- Hf2TiS6, sheet: LDA electron affinity (EA) 5.81 eV
- ordered WSe1.5Te0.5, sheet: PBE (remark: doubtful) electron affinity (EA) 3.76 eV
- PbSnO2, sheet, uniaxial strain of +1.5% parallel to the shortest primitive vector: HSE06 (remark: doubtful) electron affinity (EA) 3.01 eV
- MoSSe, sheet: r2SCAN (remark: doubtful) electron affinity (EA) 4.60 eV
- CoNbS4, sheet, uniaxial strain of +0.5% parallel to the shortest primitive vector: PBE electron affinity (EA) 5.24 eV
- InTe, sheet: PBE electron affinity (EA) 4.02 eV
- Sn3MgO4, sheet, +1.5% biaxial strain in its plane: HSE06 (remark: doubtful) electron affinity (EA) 1.83 eV
- ZrSSe, sheet, isotropic in-plane strain of +1.5%: WC (remark: doubtful) electron affinity (EA) 5.10 eV
- PtS2, sheet, constrained to the PtSe2 lattice: PBEsol electron affinity (EA) 4.83 eV
- PtSe2, sheet, +1% biaxial strain in its plane: RPBE electron affinity (EA) 4.32 eV
- WMoS4, sheet: PBE electron affinity (EA) 4.10 eV
- ordered W0.5Mo0.5O3, sheet, isotropic in-plane strain of +1.5%: HSE06 (remark: doubtful) electron affinity (EA) 7.96 eV
- PbSn3O4, sheet: HSE06@PBE (remark: doubtful) electron affinity (EA) 1.95 eV
- PbO, sheet: PBE electron affinity (EA) 2.04 eV
- ordered PbS0.5Se0.5, sheet, uniaxial strain of +1% parallel to the shortest primitive vector: LDA (remark: doubtful) electron affinity (EA) 3.51 eV
- ScGe2SbS5, sheet, +0.5% biaxial strain in its plane: PBEsol+SOC (remark: doubtful) electron affinity (EA) 5.73 eV
- HfSeTe, sheet, isotropic in-plane strain of +3%: r2SCAN (remark: doubtful) electron affinity (EA) 4.62 eV
- PtO2, sheet: LDA electron affinity (EA) 5.37 eV
- MgCaCl4, sheet: PBE+D3 electron affinity (EA) 2.80 eV
- ordered Hf0.5Ti0.5Si0.5Ge0.5Te4, sheet: PBEsol (remark: doubtful) electron affinity (EA) 4.01 eV
- HgTaSeS2, sheet: LAK electron affinity (EA) 4.37 eV
- YSnSbS4, sheet: r2SCAN (remark: doubtful) electron affinity (EA) 4.63 eV
- LiBiCl4, sheet: PBEsol electron affinity (EA) 4.59 eV
- NbSeSBr2, sheet: PBE electron affinity (EA) 3.74 eV
- SbGaSe2Te, sheet, isotropic in-plane strain of +1%: PW91 (remark: doubtful) electron affinity (EA) 4.49 eV
- Hf2ZrS2Se4, sheet, +2.25% in-plane uniaxial strain perpendicular to the shortest lattice vector, other dimensions fixed: LDA (remark: doubtful) electron affinity (EA) 5.18 eV
- HfSe2, sheet: PBEsol electron affinity (EA) 5.02 eV
- GeP, sheet: PBEsol electron affinity (EA) 4.04 eV
- GeSiCS, sheet: r2SCAN (remark: doubtful) electron affinity (EA) 3.08 eV
- Hf3S5Se, sheet: PBE electron affinity (EA) 5.06 eV
- SnPtSe4, sheet: PBE0@PBE electron affinity (EA) 4.18 eV
- Zr2PtSe6, sheet: BLYP electron affinity (EA) 4.35 eV